Compound; Space group; Theory; Result
NiTlKF6; P-31c; r²SCAN+U; average spin moment per Ni atom including induced moments 2 Bohr magnetons
RhPtAg; P4/nmm; r2SCAN; "hyperbolic window width 0.00 eV; average interband dielectric loss factor ε″ over the 800–2500 nm band 73"
Pt2CoMn; P4/mmm; r2SCAN; "400–700 nm absorption cross section per volume of a sphere in water in the small-particle limit 11 μm²/μm³; 700–1350 nm absorption cross section per volume of a sphere in water in the small-particle limit 4.0 μm²/μm³"
Rh3Zn2Al; Cmmm; r2SCAN; "average Bader volume of Rh 17.8 Å^3; average Bader volume of Zn 10.4 Å^3; average Bader volume of Al 5.1 Å^3"
PbC10N2H8Br2; C2/m; HSE06; "computed minimum vertical gap between the valence and conduction bands 3.16 eV; computed band gap with SOC 2.97 eV; computed minimum direct band gap with spin-orbit coupling 3.10 eV"
GaPd6Mo; P4/mmm; r2SCAN; "stiffness matrix element C11 275 GPa; stiffness matrix element C12 155 GPa; stiffness matrix element C13 155 GPa; stiffness matrix element C33 265 GPa; stiffness matrix element C44 95.3 GPa; stiffness matrix element C66 98.7 GPa"
ZnAu5Pd6; Cmmm; r2SCAN; "intensity reflection coefficient at 450 nm 53 %; intensity reflection coefficient at 550 nm 61 %; intensity reflection coefficient at 633 nm 65 %; intensity reflection coefficient at 650 nm 65 %"
Ce2Rh6H; Fm-3m; r2SCAN; "intensity reflection coefficient at 450 nm 53 %; intensity reflection coefficient at 550 nm 44 %; intensity reflection coefficient at 633 nm 64 %; intensity reflection coefficient at 650 nm 65 %"
PaNa3Se4; Cmmm; r²SCAN+rVV10; "electron DOS effective mass 11 m₀; CB effective density of states at 300 K 9.5e+20 cm⁻³; energy difference between the first and second conduction bands 0.05 eV; hole effective mass 2.7 m₀; density-of-states mass md* for holes 5.3 m₀; valence-band effective DOS at 300 K 3.1e+20 cm⁻³"
ZrNbMn2; P4/mmm; r2SCAN; cell volume per atom 17.4 Å³ per atom
ZnScSb2; Cm; r2SCAN; "unscreened free-carrier plasma energy ħω_p 5.37 eV; lowest bare plasma energy over all polarisations 3.55 eV; lowest plasmon energy 15.10 eV; plasmonic FOM (−Re ε/Im ε) at 633 nm 0.05; αs (opaque sample) 38 %; fraction of daylight transmitted by a 10-nm-thick film 21 %"
SrTe3; P-421m; r²SCAN+rVV10; cell volume per atom 32.8 Å³ per atom
IrHf3Sr4O12; P-1; r2SCAN; density of electronic states at εF 0.087 per eV per atom
HfMnSr2O6; Fm-3m; r²SCAN+U; electron effective mass 0.67 m₀
TlPu2Cl6; C2/m; r²SCAN+U; "energy above hull (E_hull) 57 meV atom⁻¹; ρ_calc 4.82 g/cc"
Na5Os3O12; P31m; r2SCAN; "shortest Os–O distance 1.78 Å; shortest Na–O distance 2.34 Å"